Simulation summary

compound & system & method & remark & ¹⁷O quadrupole coupling C_Q (eQV_zz/h) [MHz] & η (EFG) \\
\hline
amorphous 1:2:1 indium-gallium-zinc oxide & O atom (bonded to 1 In, 2 Ga and 1 Zn; 3.79 Å from the defect) at interstitial H (charge -1; as a hydroxyl; nearest metals Zn at 2.5 Å, Zn at 2.5 Å, Zn at 2.5 Å, Ga at 3.2 Å and Ga at 3.2 Å) & r²SCAN & such values missed their lab check; a learned potential made the glass; metals trap two of the electrons, and in HSE06 such forms are almost never as stable as charge +1; includes a lasting rearrangement of the glass & 2.10 & 0.60 \\